Computed values

formula & space group & system & theory & result & experiment \\
\hline
A-type yttrium(III) oxide & - & - & GGA-PBE & a 3.670 Å; c-axis lattice parameter 5.901 Å; crystal density 5.449 g/cm^3; mean NN distance 2.280 Å; minimum interatomic distance 2.205 Å & Y2O3 (cubic, Ia-3): density 5.03 g/cm³ (X-ray density) \\
cubic Laves phase SrPd2 & Fd-3m & neutral H interstitial, 24-atom cell & GGA-PBEsol & maximum atomic displacement in the host lattice 0.088 Å & - \\